First-principles data

MgO, Mg vacancy complexed with a Ga-on-Mg substitution, charge +2, spin 3/2, about C2v symmetry, nucleus: O with 6 Mg at 2.09 to 2.14 Å, 5.12 Å from the atom with the most spin, mean of 2 alike by HSE06 -> principal component of A(¹⁷O) with the smallest absolute value 1.10 MHz, intermediate-magnitude principal value of the ¹⁷O hyperfine tensor 1.14 MHz, ¹⁷O HFC principal value A_ii (greatest in magnitude) -4.46 MHz, core-polarization contribution to the ¹⁷O isotropic hyperfine coupling constant 1.51 MHz
hexagonal MoP [P-6m2, no. 187], vacancy-assisted Ag migration, on the P sublattice, in a pair with one P vacancy by r2SCAN -> silver Bader net charge in the minimum-energy state -0.43 e, Ag magnetic moment in the lowest-energy configuration 0 Bohr magnetons, relaxation volume in the lowest-energy state 1.3 Å3, d_min(Ag-Mo) in the lowest-energy configuration 2.60 Å, d_min(Ag-P) in the lowest-energy configuration 3.09 Å
(0001) face of wurtzite-structure ZnO after hydroxylation, carrying 5.6 OH bridges per nm², S atom (bonded to H and C, and to Zn of the surface; donating an H bond to O) of intact adsorbed EtSH, 0.92 nm⁻² coverage by r²SCAN+rVV10 (remark: the slab has an unscreened polarization field; at best metastable, as a reacted form is lower; a bond of the surface opens) -> sulfur–hydrogen bond length 1.36 Å, sulfur–carbon bond length 1.83 Å, r(S_ads–Zn_surf) 2.44 Å, H···O distance of the donated hydrogen bond 2.21 Å, height z (z = 0 at the top heavy atom of the adsorbate-free surface) 1.0 Å
α-Al2O3 [R-3c, no. 167], O vacancy complexed with a Ca-on-Al substitution, charge +2, spin 1/2, about C1 symmetry, nucleus: O with 3 Al at 1.89 to 2.02 Å and 1 Ca at 2.78 Å, with the most spin by HSE06 -> ¹⁷O Fermi contact term -51.5 MHz, anisotropic part b of the ¹⁷O hyperfine interaction (A∥ = a_iso + 2b) -121 MHz, ¹⁷O quadrupolar coupling constant C_Q -13.1 MHz, η_EFG 0.18, spin-up minus spin-down electron count in the atom's Voronoi cell 0.787 electrons, s contribution to the site's PAW-sphere spin magnetisation 0.012 electrons
4H-SiC, O interstitial complexed with an Al-on-Si substitution, ground-state structure at each charge state q by HSE06 (remark: not checked against measurements) -> ΔE_f (q = +1, E_F = E_VBM) at a hydrostatic volume change ΔV/V_0 = -1.5% 277 meV, ΔE_f (q = +1, E_F = E_VBM) at a hydrostatic volume change ΔV/V_0 = +1.5% -269 meV, E_form(ε_biax = -2%) − E_form(ε_biax = 0), (001) plane, q = +1, E_F = E_V 632 meV, E_form(ε_biax = +2%) − E_form(ε_biax = 0), (001) plane, q = +1, E_F = E_V -492 meV, change in defect formation energy at -1% strain under uniaxial stress along [100] for charge state +1, most favorable orientation, Fermi level at the VBM 145 meV, change in defect formation energy at +1% strain under uniaxial stress along [100] for charge state +1, most favorable orientation, Fermi level at the VBM -101 meV
In-Ga-Zn oxide (amorphous, 2:1:2 metal atomic ratio), O atom (bonded to 2 In and 1 Zn; to 3 In and 1 Zn without the defect; 3.62 Å from the defect) at an O vacancy (charge 0; the missing O was bonded to 2 In and 2 Ga; nearest metals In at 1.9 Å, Ga at 2.1 Å, Ga at 2.2 Å, In at 2.4 Å and Zn at 2.9 Å) by HSE06 on r²SCAN geometries (remark: such values missed their lab check; a learned potential made the glass; it may ionize in a larger cell) -> oxygen-17 quadrupolar coupling C_Q 5.33 MHz
β-Si3N4(0001) surface with 6.0 Si-H and 6.0 NH groups per nm², etch step (*N)2(*NH)SiH + HF(g) + NH3(g) → (*N)2SiHF···*NH2 + NH3(g) (HF adding across the Si-N back bond (to *NH), with NH3 as the proton's relay), simulation box with 1.50 nm² in-plane area by r²SCAN+rVV10 -> position of the slab's highest occupied electronic level after the step and loss of any gaseous product (vacuum level set to zero) -5.47 eV, lowest unoccupied energy level of the slab relative to vacuum after the reaction step and removal of any gaseous product -0.91 eV, post-reaction outward dipole of the simulation cell minus that of the pre-reaction surface (any gas-phase product excluded) -0.27 e Å
monoclinic ZrO2 [P21/c], N on O's site next to Sr on Zr's site, charge -1, at a 3-fold site of O, C1 symmetry by HSE06 at r²SCAN's lattice -> d(N–O) at the defect 1.490 Å
indium zinc oxide (amorphous, 1 In per 1 Zn), In atom (bonded to 5 O and 1 H; to 6 O without the defect; 1.95 Å from the defect) at an O vacancy with one H 4.6 Å away (charge -1; as H on metal; the missing O was bonded to 3 In and 1 Zn; the metals nearest to the vacant site are In at 1.7 Å, In at 2.3 Å, In at 2.5 Å, In at 2.5 Å and Zn at 3.5 Å) by HSE06 on r²SCAN geometries (remark: such values missed their lab check, which had only other elements; a learned potential made the glass; it may ionize in a larger cell; metals trap two of the electrons, and in HSE06 such forms are almost never as stable as charge +1) -> quadrupole coupling constant C_Q of ¹¹⁵In 116 MHz
B on Si's site near the interface of SiO2 on Si(001) (model 3), interface 2, depth 1.5 Å into a-SiO2, 4 oxygen neighbors by HISS (remark: one site in one model; shallow levels aren't counted) -> single stable charge state over the full range of E_F in the Si gap -1 e
reaction 2 MoOCl4(g) + 2/3 Si3H8(g) → MoSi2(s) + MoO2Cl2(g) + 3 Cl2(g) + 8/3 H2(g) by ωB97M-V with measured sublimation enthalpies and rev-vdW-DF2's formation energy of the solid (remark: this method missed its lab check) -> ΔH_rxn(298 K) 2.55 eV
silver at the coincidence-lattice interface of rhodium (111) with the titanium-terminated (111) face of TiN, most favorable segregation site, 1 solute per 1.00 nm², supercell with 16:13 surface cells, rotation angle 13.9°, in-plane strains in TiN of -0.4% and -0.4% by r2SCAN (remark: an idealized interface, with no sites tried inside the TiN) -> solute-to-nearest-Rh distance for the Ag solute 2.71 Å, net Bader charge of the Ag solute 0.05 e, Hirshfeld magnetic moment of the Ag solute 0.00 Bohr magnetons, Voronoi volume of the Ag solute 14.8 Å3